Calculated properties

crystal; case; theory; remark; N–H interatomic distance, q = +2 [Å]; harmonic N-H stretch frequency at charge +2 [cm-1]; anharmonic N-H stretch LVM frequency, charge state +2 [cm-1]; harmonic ν̃(N–D) for defect charge +2 [cm-1]; anharmonically corrected N-D stretch wavenumber for charge state +2 [cm-1]
near-interface Si dangling bond (3 × N back bonds) with SH added, Si3N4 on polar GaN faces; 1.0 Å into the amorphous Si3N4 from interface 2, the N face, (000-1), of GaN against Si3N4; DFT-r2SCAN; "one site in one model; the passivant also bonds to other atoms; the passivant doesn't stay bonded at the defect; the defect moves or rebonds away from this site; this method missed its lab check"; 1.024; 3392; 3237; 2479; 2395